crystal  case  method  remark  d<sub>avg</sub> of the bonds involved in the stretching mode [Å]
Q³ α-cristobalite SiO<sub>2</sub>(101) surface (4.9 SiOH nm⁻²)  band of the S-H stretch of SH bonded to Hf (one mode per cell) at the reacting site after the step O-Hf(OMe)3* + H2S → O-Hf(OMe)2(SH)* + MeOH (earlier: Hf(OMe)4 monomer binds at O-H and loses OMe as MeOH), supercell cross-section 1.6 nm²  rev-vdW-DF2  the product may have lower forms  1.354